Calculated properties

V₂MoRu intermetallic in Fm3̄m, on the lattice of Nb2MoRu
functional: rSCAN
remark: doubtful
average electron speed at the Fermi level: 2.267 10⁵ m/s